Simulation summary

At the BEEF-vdW level, Zn2InAl2 [I4/mmm] shows a ΔE_f of 0.1 eV/atom. According to DFT-r2SCAN, Mn substituting for Al in MgAl2O4 spinel [Fd-3m] (1 in 16) has a length of lattice vector a of 8.101 Å, an average bond length at the dopant site (6 nearest neighbors) of 2.011 Å and a ΔV/V (per-atom volumes) of 0.849 %.